{"compound": "Sc3Mg4Au4", "space_group": "Immm", "method": "r2SCAN meta-GGA", "density of states at the Fermi level [per eV per atom]": 0.51}
{"compound": "ZrCu4", "space_group": "I4/m", "method": "r2SCAN meta-GGA", "density of states at the Fermi level [per eV per atom]": 0.43}
{"compound": "Y2Mg2Co", "space_group": "C2/c", "method": "r2SCAN meta-GGA", "density of states at the Fermi level [per eV per atom]": 0.65}
{"compound": "LaY9Sc2", "space_group": "P4/mmm", "method": "r2SCAN meta-GGA", "density of states at the Fermi level [per eV per atom]": 1.18}
{"compound": "SrRhAlSi2", "space_group": "I-4m2", "method": "r2SCAN meta-GGA", "density of states at the Fermi level [per eV per atom]": 0.27}
{"compound": "YAgGa", "space_group": "P-62m", "method": "r2SCAN meta-GGA", "density of states at the Fermi level [per eV per atom]": 0.57}
{"compound": "PaFeAsN", "space_group": "P4/nmm", "method": "r2SCAN meta-GGA", "density of states at the Fermi level [per eV per atom]": 0.20}
{"compound": "CoSn4Bi", "space_group": "C2/c", "method": "r2SCAN meta-GGA", "density of states at the Fermi level [per eV per atom]": 0.55}
{"compound": "Sr2Ag5Ga3", "space_group": "P-4m2", "method": "r2SCAN meta-GGA", "density of states at the Fermi level [per eV per atom]": 0.27}
{"compound": "Sc3TiNb3N8", "space_group": "R-3m", "method": "r2SCAN meta-GGA", "density of states at the Fermi level [per eV per atom]": 0.23}
{"compound": "Hf2ZrPd2Cu2As4", "space_group": "Pm", "method": "r2SCAN meta-GGA", "density of states at the Fermi level [per eV per atom]": 0.37}
{"compound": "Sc2MnRh5B2", "space_group": "P4/mbm", "method": "r2SCAN meta-GGA", "density of states at the Fermi level [per eV per atom]": 0.36}
{"compound": "Ba3SnO", "space_group": "Imma", "method": "r²SCAN+rVV10", "density of states at the Fermi level [per eV per atom]": 0.021}
{"compound": "Y2Au5Zn5", "space_group": "Pmmm", "method": "r2SCAN meta-GGA", "density of states at the Fermi level [per eV per atom]": 0.44}
{"compound": "Sc3Pt4", "space_group": "R-3", "method": "r2SCAN meta-GGA", "density of states at the Fermi level [per eV per atom]": 0.40}
{"compound": "IrPd5Al6", "space_group": "Immm", "method": "r2SCAN meta-GGA", "density of states at the Fermi level [per eV per atom]": 0.35}